First-principles data

Q: What does DFT-HSE06 give for Sc₂Ag₃ (space group I4/mmm, No. 139) (under an applied pressure of 10 GPa) (remark: without LO-TO splitting)?
A: The highest phonon wavenumber at q = 0 (without LO–TO splitting) is 269 1/cm.